DFT results

Q: What does r2SCAN give for MnFePd2 (space group P4/mmm, No. 123) (remark: not the ground state)?
A: The DOS within ~0.2 eV of E_F is 0.533 states/eV per atom, the mean Fermi velocity ⟨v_F⟩ is 4.710 10⁵ m/s, the degree of spin polarisation around E_F is -58.23 % and the highest spin moment of any atom is 4.154 μB.

Task: estimate the PBEsol result for Ba2SnTe4 (space group I4/mmm, No. 139).
Answer: DOS within ~0.2 eV of E_F 0.804 states/eV per atom

Task: estimate the PW91 result for CoAgZn2 (space group P4/mmm) (+1% biaxial strain in the (001) plane) (remark: doubtful).
Answer: DOS within ~0.2 eV of E_F 0.481 states/eV per atom

Q: What does r2SCAN give for TaSi (space group Pnma, No. 62)?
A: The DOS within ~0.2 eV of E_F is 0.471 states/eV per atom.